Simulation summary

At the DFT (r2SCAN) level, Rb$_{2}$BaAs$_{2}$O$_{6}$ (C2/m, No. 12) shows a hole mass (along c) of 0.94 m_e, a hole mass (along b) of 1.6 m_e and a hole mass (normal to the bc plane) of 20 m_e.
At the DFT (r2SCAN) level, Ag$_{4}$Zn$_{8}$Al (Pmm2, No. 25) shows a plasma frequency of 6.61 eV, a rms Fermi velocity of 10.7 ×10⁵ m/s, a resistivity times mean free path of 12.6 ×10⁻¹⁶ Ω m², a lowest plasma frequency of 5.54 eV, a highest plasma frequency of 7.52 eV and a resistivity times mean free path along best axis of 10.3 ×10⁻¹⁶ Ω m².
At the DFT (r2SCAN) level, NaLiNiH$_{4}$ (I4mm, No. 107) shows a magnetic moment of 0.00 μB per atom.
According to r2SCAN+rVV10, SrN$_{2}$Br$_{2}$ (C2/m, No. 12) has a nearest neighbours (N–N) of 1.09 Å and a nearest neighbours (Sr–Br) of 3.05 Å.
According to r2SCAN with spin–orbit coupling, LaGaOSe$_{2}$ (Pca2$_{1}$, No. 29) has a valence spin splitting of 0.00 meV, a conduction spin splitting of 4 meV and a conduction spin splitting coefficient α of 0.05 eV Å.
At the r2SCAN+rVV10 level, C12H10ClFN2O2 (P-1) shows a mean Bader charge (C) of 0.30 e, a mean Bader charge (H) of 0.24 e, a mean Bader charge (O) of -1.25 e, a mean Bader charge (N) of -1.34 e, a mean Bader charge (Cl) of -0.21 e and a mean Bader charge (F) of -0.70 e.
According to r2SCAN+rVV10, MgSbS$_{2}$Cl (C2/m, No. 12) has a field gradient Vzz (Sb) of -22.0 ×10²¹ V/m², a field gradient's asymmetry (Sb) of 0.09, a quadrupole coupling size (Sb) of 289 MHz, a highest NQR line (Sb) of 86.4 MHz, a field gradient Vzz (Cl) of -4.49 ×10²¹ V/m² and a field gradient's asymmetry (Cl) of 0.71.
At the r2SCAN with spin–orbit coupling level, Tl$_{3}$BS$_{3}$ (P2$_{1}$/m, No. 11) shows a valence spin splitting of 0.00 meV, a valence spin splitting coefficient α of 0.00 eV Å, a conduction spin splitting of 0.00 meV and a conduction spin splitting coefficient α of 0.00 eV Å.
According to DFT (r2SCAN), PdInTaO6 (P42nm) has an electron density of states mass of 0.86 m_e, an effective density of conduction states at 300 K of 2e+19 per cm³, a distance to the next conduction band of 0.22 eV, a hole mass of 4.2 m_e, a hole density of states mass of 5.7 m_e and an effective density of valence states at 300 K of 3.4e+20 per cm³.
At the DFT (r2SCAN) level, LiYSeS (R3m, No. 160) shows an energy above hull of 6 meV/atom, a cohesive energy of 4.83 eV/atom and a density of 3.94 g/cm³.
At the r2SCAN+U level, CoCr$_{3}$(PO$_{4}$)$_{4}$ (Pm, No. 6) shows a calculated band gap of 0.82 eV.
According to DFT (r2SCAN), In (Cmcm) has an interband ε2 (3 eV) of 3.8 and an interband ε2 (5 eV) of 1.0.
According to DFT (r2SCAN), MgPdIr$_{2}$O$_{6}$ (Cmmm, No. 65) has an electrons per atom (filled shells, Pd 4d) of 8.5, a band centre from the Fermi level (filled shells, Pd 4d) of -2.66 eV, an electrons per atom (filled shells, Ir 5d) of 6.7, a band centre from the Fermi level (filled shells, Ir 5d) of -3.20 eV, an electrons per atom (filled shells, O 2p) of 5.0 and a band centre from the Fermi level (filled shells, O 2p) of -4.86 eV.
According to DFT (r2SCAN), Pb$_{2}$GdAl$_{3}$O$_{8}$ (Pn-3m, No. 224) has a field gradient Vzz (Pb) of -42.0 ×10²¹ V/m², a field gradient's asymmetry (Pb) of 0.00, a field gradient Vzz (Gd) of -18.8 ×10²¹ V/m², a field gradient's asymmetry (Gd) of 0.00, a quadrupole coupling size (Gd) of 579 MHz and a highest NQR line (Gd) of 289 MHz.
At the DFT (r2SCAN) level, Sr2Pd5Ga5 (Pmmm) shows an electrons per atom (filled shells, Pd 4d) of 9.4, a band centre from the Fermi level (filled shells, Pd 4d) of -3.17 eV, an electrons per atom (filled shells, Ga 4s) of 1.2, a band centre from the Fermi level (filled shells, Ga 4s) of -6.69 eV, an electrons per atom (filled shells, Ga 4p) of 2.3 and a band centre from the Fermi level (filled shells, Ga 4p) of -3.15 eV.
According to DFT (r2SCAN), LaZr2Pt2 (I4/mmm) has a unscreened plasma energy of free electrons of 4.43 eV, a least unscreened plasma energy over polarisations of 4.06 eV, a lowest plasmon of 12.69 eV, a sunlight absorbed by an opaque piece of 45 %, a daylight through a 10 nm film of 25 % and a width of hyperbolic range of 0.00 eV.